First-principles data

## fluorite-type strontium dichloride
r2SCAN0 results
static dielectric constant κ: 7.0
lab value: static permittivity 9.19 (298 K)